First-principles data

Crystal; Symmetry; System; Method; Remark; Result; expt.
Rb2AgTaS4; Fddd, No. 70; (010)-oriented surface, 16.9 Å thick film; LDA; -; ionisation energy 4.81 eV; -
C40 CrSi2; -; Sn replacing Si, on 1 of 18 sublattice sites; optB86b-vdW; -; "calculated largest E_g near the Fermi energy 0.276 eV; calculated gap between the highest occupied and lowest unoccupied levels 0.276 eV"; undoped CrSi2 (P6222): band gap = 0.3 eV (300 K)
SrPtAu11; P-1, No. 2; neutral Au vacancy (site 2 of 7), 26-atom cell, chemical potentials of the pure elements; GGA-PBEsol; -; formation energy 0.93 eV; -
Hf2ZrSe2Te4; P3m1, No. 156; Sb replacing Se (next to 3 Zr), on 1 of 8 sublattice sites; r2SCAN+D3(BJ); -; DOS near E_F (about ±0.4 eV) 0.190 states/eV per atom; -
HfSnGe2O8; Cmmm, No. 65; (010)-oriented surface, 9.9 Å thick film; LDA; -; calculated band-gap energy 1.52 eV; -
HfSn3SSe7; P3m1, No. 156; neutral Se vacancy (site 4 of 7), 36-atom cell, chemical potentials of the pure elements; rev-vdW-DF2; -; formation energy 1.10 eV; -
SnGeSi4; P-3m1; neutral Si vacancy (site 3 of 4), 36-atom cell, from the pure elements; optB86b-vdW; doubtful: it includes the strain energy of another functional's geometry; formation energy 2.43 eV; -
FeCo3Ni8; P-31m, No. 162; (10-10)-oriented surface, 11.0 Å thick film; HSE; doubtful: the cells may be in different spin or electronic states, so their differences needn't come from the stated change; magnetic moment per atom 1.31 μB per atom; -
TiAl5; C2/m, No. 12; (010)-oriented surface, 17.1 Å thick film; r²SCAN; -; WF 3.98 eV; -
ordered SnS1.6Se0.4; C2/m, No. 12; free-standing 2D crystal, 2 layers thick; r2SCAN+D3(BJ); doubtful; conduction-band effective mass 0.40 m_e; -
pyrite-type SiN2; -; (110)-oriented surface, 6.3 Å thick film; GGA-PBEsol; -; ionisation energy 5.52 eV; -
CaZnF5; C2/c, No. 15; Al replacing Zn, on 1 of 4 sublattice sites; r²SCAN; -; "a-axis lattice constant 8.929 Å; cell parameter along the b axis 6.300 Å; cell parameter along the c axis 7.697 Å; average nearest-neighbor distance at the 6-coordinate dopant site 1.811 Å; atomic volume change ΔΩ/Ω_0 -2.009 %"; -
Cd5S4Se; I-4; (100) surface, 18.6 Å film; r2SCAN+rVV10; -; EA 5.02 eV; -
Mg5AgZn2; I4/mcm, No. 140; -; r²SCAN; -; formation energy per atom -0.08 eV atom⁻¹; -
Fe15Co; Pm-3m, No. 221; -; GGA-PBEsol; -; a-axis lattice constant 5.581 Å; -
ZrTa2WC4; C2/m, No. 12; -; HSE; -; calculated band-gap energy 0.00 eV; -
Bi2Se2Te; R3m, No. 160; free-standing 2D crystal, 2 layers thick; rVV10; -; cleaving energy 0.44 J/m^2; -
Sc2VO5; I-4; In substituting for V (4-fold site), 1 in 5; HSE; doubtful; calculated largest E_g near the Fermi energy 2.067 eV; -
LaYPd2In4; Amm2, No. 38; (010)-oriented surface, 9.1 Å thick film; HSE; doubtful: it includes the strain energy of another functional's geometry; specific surface energy 1.08 J/m^2; -
ordered Cd0.25Zn0.75S0.5Se0.5; P-4m2, No. 115; P replacing S, on 1 of 8 sublattice sites; HSE; -; "calculated largest E_g near the Fermi energy 1.956 eV; calculated gap between the highest occupied and lowest unoccupied levels 0.000 eV"; -
NaHgF3; R3c, No. 161; (11-20)-oriented surface, 11.7 Å thick film; r2SCAN+D3(BJ)-ATM; -; ionisation energy 7.57 eV; -
KScSe2; -; (11-20) film, about 14 Å thick (on the ordered crystal's own axes), with Ag for the outermost K; r²SCAN; -; EA 3.98 eV; -
Ir8Rh2Co; C2/m, No. 12; -; MACE-MPA-0 (machine-learned potential); -; "shear modulus (VRH average) 201.3 GPa; VRH Young's modulus 513.0 GPa; ν_VRH 0.274; longitudinal wave speed c_L in a polycrystal 5.788 km/s; v_t (polycrystal) 3.228 km/s; Debye characteristic temperature from elastic data 443.1 K"; -
PtPd3Cu3; R-3, No. 148; -; GGA-PBEsol; -; mean atomic volume 13.3 Å³ per atom; -